Computed values

DFT-PBEsol run on YGaAl2N4 (yttrium gallium aluminum nitride) [C2/m], lattice parameters set to YScAl2N4 values finished: static dielectric constant = 123.7
DFT-PBEsol run on Cu2InGaO4 (copper indium gallium oxide) [P-3m1] (remark: doubtful) finished: shear modulus (Hill average) = 44.41 GPa, Young's modulus (Hill average) = 121.7 GPa, elastic constant C11 = 197.3 GPa, elastic constant C12 = 92.07 GPa, elastic constant C13 = 124.6 GPa, elastic constant C33 = 436.5 GPa
DFT-PBE run on InAl3N4 [Pm] finished: volume = 11.9 Å³/atom
DFT-PBEsol run on Cs4V2S5 (cesium vanadium sulfide) [Cm] (remark: doubtful) finished: density of states within about 0.4 eV of the Fermi level = 0.366 states/eV per atom, spin polarisation near the Fermi level = 92.71 %